DFT results

With DFT (r2SCAN), we obtain for NiAgCu5 (R3m) (+2% biaxial strain in the (0001) plane, other dimensions held) (remark: doubtful) a strain-induced change in total energy of 10.57 meV/atom.

With GW (G0W0 from r²SCAN), we obtain for AlAsSSe3 (P1) (+1.6% strain along [010], no Poisson relaxation) a calculated band gap of 2.51 eV.

Calculations on CaTlInPbI6 (R3) with hybrid DFT (HSE06) yield a heat of formation of -1.06 eV per atom.

With r²SCAN+SOC, we obtain for RbBe4As3 (P4/mmm) (on the lattice of CsBe4As3) an orientationally averaged effective hole mass (harmonic average) of 0.271 m0.